Calculated properties

Compound & Case & Theory & Remark & Interatomic distance between the reacting hydrogen and chlorine atoms at the transition state [Å] & Interatomic distance between the reacting molybdenum and oxygen atoms at the transition state [Å] & Interatomic distance between the reacting oxygen and hydrogen atoms at the transition state [Å] & Interatomic distance between the reacting molybdenum and chlorine atoms at the transition state [Å] \\
\hline
amorphous SiO2 with 4.1 OH per nm² & reaction O-H* + MoO2Cl2 → O-MoO2Cl* + HCl at a full inhibitor layer of ethanol (bound by EtOH + OH* → C2H5O* + H2O; 3.4 per nm²), 1.45 nm² cell & r²SCAN+rVV10 & one patch of a glass that a learned potential made; the slab has a lower form & 1.44 & 2.08 & 1.38 & 2.63 \\